Simulation summary

Pd$_{2}$Si in P-62m, hexagonal, Re in solid solution, rich limits set by the pure elements or spontaneous vacancies, ignoring other compounds | r2SCAN (remark: not checked against measurements; this route is in doubt) | equilibrium activation energy for diffusion by the interstitial mechanism, relative to its most stable site (Pd-rich limit) 2.93 eV | equilibrium activation energy for diffusion by the interstitial mechanism, relative to its most stable site (Si-rich limit) 3.97 eV
amorphous In-Zn-O with In:Zn = 1:3, Zn atom (bonded to 4 O; to 5 O without the defect; 3.76 Å from the defect) at interstitial H (charge -1; as H on metal; nearest metals Zn at 1.6 Å, Zn at 1.7 Å, Zn at 2.0 Å, Zn at 2.6 Å and Zn at 3.4 Å) | r2SCAN (remark: not checked against measurements; a learned potential made the glass; usually not the lowest form at this charge; without the cell's charged background, about 0.2 eV higher per unit of positive charge; with the core hole its sign may differ) | initial-state Zn 1s binding energy relative to the average for zinc in the defect-free film -0.15 eV | Zn 1s binding energy shift in the initial-state approximation, relative to the same atom without the defect 0.29 eV
NbSi2 in P6222, dissolved Mn, rich limits set by the pure elements or spontaneous vacancies, ignoring other compounds | PBEsol on r2SCAN geometries (remark: the same calculation in r2SCAN missed its lab check; this route is in doubt) | equilibrium activation energy Q for diffusion via Nb vacancies in the Nb-rich limit, measured from its lowest-energy site 9.17 eV | Si-rich equilibrium activation enthalpy of diffusion via V_Nb, with its most stable site as the zero of energy 6.49 eV
amorphous In-Ga-Zn-O (In:Ga:Zn = 1:3:2), O atom (bonded to 2 Ga and 2 Zn; to 2 Ga and 1 Zn without the defect; 3.92 Å from the defect) at an O vacancy holding two H (charge +2; as one H on metal and a hydroxyl; the missing O was bonded to 2 Ga and 2 Zn; nearest metals Zn at 1.5 Å, Ga at 1.9 Å, Zn at 2.2 Å, Ga at 2.3 Å and Ga at 3.3 Å) | r2SCAN (remark: such values missed their lab check; a learned potential made the glass) | ¹⁷O quadrupolar coupling constant C_Q 2.47 MHz | EFG tensor asymmetry 0.40
m-ZrO$_{2}$, Nb-Cl pair (Nb$_{Zr}$–Cl$_{O}$), charge 0, spin 1, on the O site with 3 Zr at a mean 2.09 Å, about C1 symmetry, nucleus: O with 3 Zr at 2.14 to 2.29 Å and 1 Nb at 2.23 Å, 2.23 Å from the atom with the most spin | r2SCAN on HSE06 geometries (remark: in a test radical the isotropic part was over 25% off the all-electron value) | ¹⁷O A$_{iso}$ -1.69 MHz | ¹⁷O anisotropic HFCC A$_{aniso}$ (A∥ = A$_{iso}$ + 2A_aniso) 1.55 MHz
amorphous In-Zn-O with In:Zn = 2:1, Zn atom (bonded to 4 O; 3.92 Å from the defect) at interstitial H (charge -1; as H on metal; nearest metals Zn at 1.7 Å, In at 2.1 Å, In at 2.2 Å, In at 3.0 Å and In at 3.0 Å) | HSE06 on r2SCAN geometries (remark: such values missed their lab check; a learned potential made the glass; usually not the lowest form at this charge) | ⁶⁷Zn quadrupole coupling constant (C_Q) 22.8 MHz
EtSH adsorbed on fluorinated rutile GeO2(110), with 5.6 terminal F and 5.6 bridging F per nm², coverage 0.93 per nm², intact | rev-vdW-DF2//r2SCAN+rVV10 (remark: not checked against measurements; the gap nearly closes, so it's sensitive to the cell and method; depends on the slab's thickness) | adsorption energy (negative if bound) -0.56 eV
OOH(a) → OH(a) + O(a) on the Pt(111) facet | r2SCAN+rVV10//rev-vdW-DF2 (remark: the same calculation in rev-vdW-DF2 missed its lab check; no saddle was found on the path; the top lies below the separated reactants or products) | E$_{max}$(proposed path) − E(adsorbed reactant) -0.01 eV
adsorbate-free wurtzite-type ZnO(10-10), C atom (in C3H9Si; bonded to 3 H and Si; C-Si 1.86 Å; one of 2 alike) of reacted SiMe3Cl (split into C3H9Si (on O) and Cl (on Zn)), coverage 0.75 per nm² | r2SCAN on r2SCAN+rVV10 geometries (remark: other products may be lower) | C Bader charge (ground state) -0.78 e | net Bader charge of the core-ionized carbon atom, core-hole charge included -1.43 e | ΔN$_{Bader}$ of the adsorbate (core-hole state minus ground state, overestimates charge transfer) 0.13 | range of initial-state C 1s core-level shifts among like atoms (max − min) 0.12 eV
a free-standing (10-10) film of 6 cation layers cut from wurtzite (P63mc) AlN, 3×2 cell, bare, doped with 1 Ga for Al per 92 Å² cell, dopants in the middle layers | PBEsol on r2SCAN+rVV10 geometries (remark: not checked against measurements) | solution energy (taking up wurtzite GaN and giving off wurtzite AlN) 0.056 eV per Ga | size of the change in the vacuum-level discontinuity caused by doping 0.00 eV
Nb$_{2}$N in P-31m, trigonal, vacancy-mediated migration of Mg, on Nb's site, paired with a vacancy of Nb | r2SCAN (remark: not checked against measurements) | vacancy–solute binding energy, positive for attraction 0.06 eV
bare Ta(110), O atom (in C3H7O; bonded to C, and to 3 Ta of the surface) of reacted iPrOH (split into C3H7O (on Ta) and H (on Ta)), coverage 0.81 per nm² | r2SCAN on r2SCAN+rVV10 geometries (remark: other products may be lower) | O Bader charge (ground state) -1.25 e | net Bader charge of the core-ionized oxygen atom, core-hole charge included -0.80 e | ΔN$_{Bader}$ of the adsorbate (core-hole state minus ground state, overestimates charge transfer) 0.43
amorphous InGaZnO4 of low density (4.75 g/cm³), O atom (neighbours Ga at 1.83 Å (which has 3 O), In at 2.03 Å (5 O), Zn at 2.10 Å (4 O); 3.14 Å from the defect) at an O vacancy (charge 0; the missing O was bonded to 1 In, 1 Ga and 1 Zn; nearest metals In at 1.6 Å, Ga at 1.7 Å, Zn at 1.8 Å, In at 3.7 Å and Zn at 4.0 Å) | r2SCAN with a full core hole (remark: such values missed their lab check; a learned potential made the glass) | change in oxygen K-edge X-ray absorption onset energy from that of the same atom without the defect -0.54 eV | ΔE$_{centroid}$ (O K-edge XAS, relative to the same atom without the defect) 0.13 eV
LaCl3(10-10), reaction La(tfac)* + 2 Cl* → La vacancy + LaCl2(tfac)(g) (tfac = trifluoroacetylacetonate) at a top La atom (originally bonded to 8 Cl), 1.96 nm² cell | RPBE//r2SCAN+rVV10 (remark: not checked against measurements) | E$_{des}$(etch product) 1.52 eV
a-SiBCN (8 at.% H, Si$_{28}$B$_{24}$N$_{54}$C$_{8}$H$_{10}$ supercell), reaction B-C + CH3OH → B-OCH3 + H-C of one molecule with one B-C bond, at one 1.65 Å bond picked for a low transition state, with the attacked B bonded to 2 N and 1 C, and the leaving C to 3 B and 1 Si at angles of 103°, 113° and 117° to the bond | r2SCAN+rVV10 (remark: the glass is a bond-switching model; this glass's gap and easiest reactions may be those of defects) | zero-point vibrational energy correction for the pre-reactive complex with respect to the separated molecule and glass 0.08 eV | zero-point energy correction to the transition-state energy relative to the free gas and the empty glass -0.04 eV | zero-point contribution to the energy of reaction (referenced to the isolated molecule and pristine glass) 0.10 eV
Se-substituted 3C-SiC (F-43m, 1.56% of the C sublattice, dopant concentration 7.6×10²⁰ cm⁻³), periodic array of neutral dopants, at the undoped r2SCAN lattice, no spin-orbit coupling | LAK on r2SCAN geometries (remark: the same calculation in HSE06 missed its lab check; the Fermi level is uncertain) | Fermi level position above the VBM 2.491 eV
gaseous C2H4, name: ethylene | binary-encounter-Bethe (BEB) theory on G0W0 levels//ωB97X-D3(BJ) (remark: not checked against measurements) | electron-impact TICS at 100 eV 5.33 Å² | electron-impact TICS at 200 eV 4.19 Å² | electron-impact TICS at 500 eV 2.43 Å² | electron-impact TICS at 1000 eV 1.47 Å²
amorphous In-Ga-Zn-O (In:Ga:Zn = 3:1:2), In atom (bonded to 5 O; 3.17 Å from the defect) at interstitial H (charge -1; as a hydroxyl; nearest metals Ga at 2.3 Å, In at 2.6 Å, In at 2.8 Å, In at 2.8 Å and Ga at 3.0 Å) | HSE06 on r2SCAN geometries (remark: such values missed their lab check, which had only other elements; a learned potential made the glass; it may ionize in a larger cell; metals trap two of the electrons, and in HSE06 such forms are almost never as stable as charge +1) | ¹¹⁵In NMR quadrupolar coupling parameter C_Q -266 MHz
amorphous In-Ga-O with In:Ga = 3:1, In atom (bonded to 5 O; 2.07 Å from the defect) at an O vacancy (charge +2; the missing O was bonded to 4 In; nearest metals In at 2.1 Å, In at 2.2 Å, In at 2.4 Å, In at 2.6 Å and In at 3.5 Å) | HSE06 on r2SCAN geometries (remark: such values missed their lab check, which had only other elements; a learned potential made the glass; the structure isn't a minimum in HSE06; the sign means little, as η is near 1) | ¹¹⁵In NMR quadrupolar coupling parameter C_Q 332 MHz
alpha-Al$_{2}$O$_{3}$, substitutional In impurity at the Al site, net spin 1 μB at charge +1 and 0 μB at charge 0 | DD-r2SCAN (remark: from an extrapolated curve; such values missed their lab check) | lattice relaxation energy in charge state +1, starting from the relaxed structure of charge state 0 1.31 eV | Huang–Rhys S of the final charge state +1 after a vertical transition at the geometry of charge state 0 21
amorphous In-Ga-Zn-O (In:Ga:Zn = 1:4:1), Ga atom (bonded to 5 O; 3.34 Å from the defect) at interstitial H (charge -1; as H on metal; nearest metals Ga at 1.7 Å, Zn at 1.8 Å, Ga at 2.8 Å, Ga at 3.0 Å and Ga at 3.1 Å) | HSE06 on r2SCAN geometries (remark: such values missed their lab check; a learned potential made the glass; usually not the lowest form at this charge) | ⁷¹Ga quadrupolar coupling constant C_Q -22.5 MHz
Ge$_{4}$SeS$_{3}$ in P-1, triclinic, interstitial As atom, an ordered alloy | HSE06 (remark: a lower state may be missing; a further charge may be stable; this method missed its lab check) | highest stable charge state 3 e | lowest thermodynamically stable charge state -1 e
amorphous In-Ga-Zn-O (In:Ga:Zn = 2:1:3), Zn atom (bonded to 4 O; 3.69 Å from the defect) at interstitial H (charge +1; as a hydroxyl; nearest metals In at 2.6 Å, Ga at 2.6 Å, In at 2.7 Å, In at 3.1 Å and In at 3.2 Å) | HSE06 on r2SCAN geometries (remark: such values missed their lab check; a learned potential made the glass; includes a lasting rearrangement of the glass) | ⁶⁷Zn quadrupole coupling constant (C_Q) 27.7 MHz
AlSb, substitutional Pd impurity at the Al site | HSE06 | nearest-neighbour Pd–Sb distance, charge state +1 2.59 Å | Pd displacement from the ideal lattice site, charge state +1 0.22 Å | nearest-neighbour Pd–Sb distance, charge state 0 2.60 Å | Pd displacement from the ideal lattice site, charge state 0 0.11 Å | nearest-neighbour Pd–Sb distance, charge state -1 2.58 Å | Pd displacement from the ideal lattice site, charge state -1 0.02 Å